DFT results

r2SCAN-D4//ωB97X-D3(BJ) run on formation of MoH(BH2O)F4 from MoOF4 and BH3 via gas-phase addition (remark: not checked against measurements) finished: relative enthalpy ΔH of the singlet TS in step 2 of 2 at 298 K (separated reactants as zero) = 16.9 kJ/mol